Simulation summary

Ta₂PdS₅ (Cmcm) by r2SCAN+rVV10 => average atomic basin volume of palladium from Bader analysis 17.8 Å3, average atomic basin volume of tantalum from Bader analysis 11.8 Å3, average atomic basin volume of sulfur from Bader analysis 24.6 Å3